DFT results

We ran HSE06 on r2SCAN geometries on substitutionally Cl-doped w-CdS (P6_3mc), Cl on 6.25% of the S sites, 1.2×10²¹ cm⁻³ (periodic array of neutral dopants, at the undoped r2SCAN+rVV10 lattice, no spin-orbit coupling) (remark: not checked against measurements) and found that its dopant scattering potential for electrons (rms matrix element times cell volume, between states 0.47 Å⁻¹ apart and 0.85 eV from the band edge) is 77 eV Å³.

We ran TASK on r2SCAN geometries on AlN (P63mc) with Te on 2.78% of the N sites (1.3×10²¹ cm⁻³) (periodic array of neutral dopants, at the undoped r2SCAN lattice, site symmetry m, no spin-orbit coupling) (remark: not checked against measurements) and found that its dopant scattering potential for electrons (rms matrix element times cell volume, between states 0.63 Å⁻¹ apart and 0.80 eV from the band edge) is 88 eV Å³.

When α-Ga2O3 (R-3c) with F on 2.08% of the O sites (1.3×10²¹ cm⁻³) (periodic array of neutral dopants, at the undoped r2SCAN lattice, no spin-orbit coupling) is calculated with HSE06 on r2SCAN geometries (remark: not checked against measurements), the dopant scattering potential for electrons (rms matrix element times cell volume, between states 0.70 Å⁻¹ apart and 1.31 eV from the band edge) is 35 eV Å³.

When 0.781 at.% Ti-substituted Ge (Fd-3m, impurity density 3.4×10²⁰ cm⁻³) (periodic array of neutral dopants, at the undoped r2SCAN lattice, no spin-orbit coupling, conduction band edge taken at L) is calculated with r2SCAN meta-GGA (remark: not checked against measurements), the dopant scattering potential for electrons (rms matrix element times cell volume, between states 0.96 Å⁻¹ apart and 0.02 eV from the band edge) is 88 eV Å³.